Simulation summary

Ag2Be2SnS5 (P2_1/c) by r²SCAN+rVV10 => crystallographic density D_x 4.39 g cm⁻³, decomposition energy (negative if stable) 69 meV atom⁻¹, cohesive energy E_c 3.92 eV/atom
RaAg2Au4 (Pmc2_1) by r2SCAN => E_f -0.35 eV/atom